When the reaction Ru(dmbd)(CO)3 → C9H9O3Ru* + H* (by C-H scission; Ru(dmbd)(CO)3 = tricarbonyl(2,3-dimethylbutadiene)ruthenium) at a full inhibitor layer of aniline (bound by aniline → C6H6N* + ½ H2; 1.9 per nm²) on bare Ru(0001) (1.57 nm² cell) is calculated with r2SCAN+rVV10 (remark: not checked against measurements; other bonds change too), the reaction energy (from the separated reactants to the adsorbed products) is -3.00 eV.

When the loss of one Cl atom from adsorbed Ti(NH)Cl4 to the N/Ti-terminated TiN(100) surface, leaving Ti(NH)Cl3* and Cl* is calculated with rev-vdW-DF2 (remark: this method puts whole depositions too far uphill), the reaction energy (each species adsorbed separately) is -0.73 eV.

We ran r2SCAN+rVV10//rev-vdW-DF2 on the reaction Rh(MeCp)* + O* → Rh* + cyclo[C(CH3)(O)CHCHCHCH]* on Rh(211) (remark: this method puts whole depositions too far uphill; the slab's lower magnetic state isn't used) and found that its reaction energy (each species adsorbed separately) is 1.04 eV.

We ran rev-vdW-DF2//r2SCAN+rVV10 on the reaction SiMe3(NMe2) → SiMe3* + NMe2* (opening one of the surface's Si-O bonds; SiMe3(NMe2) = (dimethylamino)trimethylsilane) on Cl-terminated α-cristobalite SiO2(101) (4.9 Cl/nm²) (1.63 nm² cell) (remark: not checked against measurements) and found that its reaction energy (from the separated reactants to the adsorbed products) is 2.25 eV.

We ran rev-vdW-DF2//r2SCAN+rVV10 on the reaction [C5H14NSi]* + MoO2Cl2 → Cl* + [C5H14NSi]MoO2Cl* at a full inhibitor layer of (dimethylamino)trimethylsilane (bound by SiMe3(NMe2) → SiC5H14N* + ½ H2; 2.0 per nm²) on clean Co(0001) surface (1.47 nm² cell) (remark: not checked against measurements; other bonds change too) and found that its reaction energy (from the separated reactants to the adsorbed products) is -2.94 eV.

When the reaction Mo(MeCp)(CO)2(NO) → Mo(MeCp)(CO)(NO)* + CO (Mo(MeCp)(CO)2(NO) = dicarbonyl(methylcyclopentadienyl)(nitrosyl)molybdenum) on OH- and NH-terminated β-Si3N4(0001) (6.0 OH/nm², 6.0 NH/nm²) (1.50 nm² cell) is calculated with optB88-vdW//r2SCAN+rVV10 (remark: not checked against measurements; the slab has a lower form), the reaction energy (from the separated reactants to the adsorbed products) is 0.53 eV, the reaction energy (from the separated reactants to the separated products) is 0.65 eV and the desorption energy of the gaseous product is 0.12 eV.

When the decomposition of surface-bound CH2CO to surface-bound CH2C and oxygen adatom on Mo(110) is calculated with optB88-vdW//rev-vdW-DF2 (remark: not checked against measurements), the reaction energy (each species adsorbed separately) is -1.56 eV.

When the ligand transfer F* + AlCl(CH3)2 → Cl* + AlF(CH3)2, which hands Cl to a top Al atom (originally bonded to 3 O and 3 F; already with 2 Cl in place of as many F) on fluorinated α-Al2O3(0001), with 15.3 F per nm² (1.37 nm² cell) is calculated with HSE06-D3(BJ)//r2SCAN+rVV10 (remark: not checked against measurements; a surface atom is also pulled from its site), the reaction energy (from the separated reactants to the adsorbed products, before desorption) is 0.14 eV.

When the surface reaction Al(CH3)2(ads) + WOCl4(ads) → Al(CH3)2Cl(ads) + WOCl3(ads) on W(110) is calculated with RPBE//rev-vdW-DF2 (remark: this method puts whole depositions too far uphill), the reaction energy (each species adsorbed separately) is -1.10 eV.

We ran rev-vdW-DF2//r2SCAN+rVV10 on the reaction O-H* + GaMe3 → O-GaMe2* + CH4 (GaMe3 = trimethylgallium) on amorphous HfO2 with 6.7 OH per nm² (1.19 nm² cell) (remark: not checked against measurements; one patch of a glass that a learned potential made) and found that its reaction energy (from the separated reactants to the adsorbed products) is -2.12 eV, its reaction energy (from the separated reactants to the separated products) is -1.94 eV and its desorption energy of the gaseous product is 0.19 eV.

We ran rev-vdW-DF2 on r2SCAN+rVV10 geometries on the reaction Si-O + HF → Si-F + H-O of one molecule with one Si-O bond in H-free amorphous silicon oxycarbide with 9 at.% C (Si42C10O64 model) (mean over 3 typical bonds) (remark: the same calculation in r2SCAN+rVV10 missed its lab check on reaction energies; the glass is a bond-switching model; at some sites the attacked bond doesn't fully break) and found that its reaction energy (from the free gas and the empty glass, negative if favourable) is 0.33 eV.

When the reaction [C5H9O2]* + HfCp(NMe2)3 → NMe2* + [C5H9O2]Hf(C5H5)(NMe2)2* (HfCp(NMe2)3 = (cyclopentadienyl)tris(dimethylamido)hafnium) at a full inhibitor layer of pivalic acid (bound by tBuCOOH → C5H9O2* + ½ H2; 3.4 per nm²) on bare Cu(111) (1.48 nm² cell) is calculated with optB88-vdW//r2SCAN+rVV10 (remark: not checked against measurements; a surface atom is drawn up, over an unknown barrier), the reaction energy (from the separated reactants to the adsorbed products) is -0.42 eV.

When the decomposition of surface-bound SiCl3CH3 to surface-bound SiCl2CH3 and chlorine adatom on Ir(111) is calculated with rev-vdW-DF2 (remark: not checked against measurements), the reaction energy (each species adsorbed separately) is -1.38 eV.

We ran optB88-vdW//rev-vdW-DF2 on the reaction TiCpCl* → TiCl* + (Cp)* on Si-terminated C54-TiSi2(111) precovered with 8.8 Si per nm² (1.36 nm² cell) (remark: this method puts whole depositions too far uphill) and found that its reaction energy (each species adsorbed separately) is 0.92 eV.

We ran r2SCAN+rVV10//rev-vdW-DF2 on the reaction ScCp2Cl* → Sc(cyclo[CCHCHCHCH])CpCl* + H* on Al/Sc-terminated Al3Sc(111) (remark: this method puts whole depositions too far uphill) and found that its reaction energy (each species adsorbed separately) is -0.94 eV.

When the elementary step Mo(NH)Cl* → Mo(NH)* + Cl* on β-Mo2N(001) (Mo/N termination) is calculated with rev-vdW-DF2 (remark: this method puts whole depositions too far uphill; the program warned about an electronic state), the reaction energy (each species adsorbed separately) is 0.87 eV.

We ran r2SCAN+rVV10 on the ligand transfer F* + Sn(acac)2 → acac* + SnF(acac), which hands acac to a top Al atom (originally bonded to 5 F) on α-AlF3(01-12) at its fivefold site (1.92 nm² cell) (remark: not checked against measurements) and found that its reaction energy (from the separated reactants to the separated products) is -1.49 eV, its reaction energy (from the separated reactants to the adsorbed products, before desorption) is -2.62 eV and its desorption energy of the gaseous product is 1.13 eV.

When the reaction Al(iPr-amd)Cl* → AlCl* + iPr-amd* on Al/Ni-terminated NiAl(110) (iPr-amd: N,N'-diisopropylacetamidinate) is calculated with r2SCAN+rVV10//rev-vdW-DF2 (remark: this method puts whole depositions too far uphill), the reaction energy (each species adsorbed separately) is 0.60 eV.

When *AlI2 → *AlI + *I on Al3Ta(110) (Al-terminated) is calculated with r2SCAN+rVV10//rev-vdW-DF2 (remark: this method puts whole depositions too far uphill; the surface itself rearranges), the reaction energy (each species adsorbed separately) is 0.52 eV.

When the reaction O-H* + Ru(EtCp)2 → O-Ru(EtCp)* + EtCpH (Ru(EtCp)2 = bis(ethylcyclopentadienyl)ruthenium) at a full inhibitor layer of ethanol (bound by EtOH + OH* → C2H5O* + H2O; 4.1 per nm²), less one molecule per cell, on amorphous TiO2 with 4.1 OH per nm² (1.46 nm² cell) is calculated with HSE06-D3(BJ)//r2SCAN+rVV10 (remark: not checked against measurements; one patch of a glass that a learned potential made; the separated products may be too high), the reaction energy (from the separated reactants to the separated products) is 2.10 eV.